DFT results

compound	space group	system	theory	remark	surface energy [J m⁻²]
MgBe2Te3	Cmc21	(110) surface	r2SCAN+rVV10	-	0.46
Sb<sub>2</sub>Sc<sub>5</sub>Te<sub>2</sub>(011) surface	Cmce	-	r2SCAN+rVV10	-	1.00
Al<sub>3</sub>C<sub>4</sub>Y<sub>5</sub>(210) surface	P4/mbm	-	r2SCAN meta-GGA	-	1.51
Zn<sub>2</sub>SnO<sub>4</sub> (zinc orthostannate)	R-3	(11-20) slab	r2SCAN meta-GGA	-	1.01
Au<sub>2</sub>HoZn<sub>9</sub>(001) surface	I4<sub>1</sub>/amd	-	r2SCAN meta-GGA	-	1.17
Ba<sub>2</sub>CuLi(0001) surface	P6<sub>3</sub>/mmc	-	r2SCAN+rVV10	-	0.27
GaLiMg<sub>6</sub>O<sub>8</sub>(311) surface	Fm-3m	-	r2SCAN meta-GGA	may be polar	2.13
Bi<sub>2</sub>CdSn(110) surface	I-42d	-	r2SCAN meta-GGA	-	0.34
A15 Mo3Pt	Pm-3n	(210) surface	r2SCAN meta-GGA	-	2.88
ScHf4TaGe4	P4/m	(210) surface	DFT (PBEsol)	-	1.97
Mo<sub>7</sub>Ti(001) surface	P4/mmm	-	r2SCAN meta-GGA	-	3.42
Cu<sub>7</sub>Ho<sub>3</sub>Si<sub>4</sub>(20-1) surface	C2/m	-	r2SCAN meta-GGA	-	1.44
HfNaO<sub>4</sub>Sc(010) surface	Pmc2<sub>1</sub>	-	r2SCAN meta-GGA	-	0.82
Heusler Pd<sub>2</sub>ScSn(211) surface	-	-	r2SCAN meta-GGA	-	1.36
TiTa2C3	Immm	(103) surface	DFT (PBEsol)	-	1.92
N<sub>2</sub>Sn<sub>2</sub>Th<sub>3</sub>(001) surface	C2/m	-	r2SCAN+rVV10	-	1.06
Bi<sub>2</sub>Pd<sub>3</sub>S<sub>2</sub>(211) surface	I2<sub>1</sub>3	-	r2SCAN+rVV10	-	0.91
In<sub>2</sub>Mg<sub>2</sub>Te<sub>5</sub>(22-3) surface	C2	-	r2SCAN+rVV10	-	0.48
SbTe<sub>6</sub>Tl<sub>9</sub>(001) surface	I4	-	r2SCAN+rVV10	-	0.30
PtHfTe4	Pmn21	(012) surface	r2SCAN+D4	-	0.37
beta-zinc pyrovanadate(010) surface	-	-	r2SCAN meta-GGA	-	0.66
Hf3Si2	P4/mbm	(210) surface	DFT (PBEsol)	-	2.48
AlCl3	C2/m	(011) surface	r2SCAN meta-GGA	-	0.07
AsInTeZn(010) surface	Pmn2<sub>1</sub>	-	r2SCAN meta-GGA	-	0.29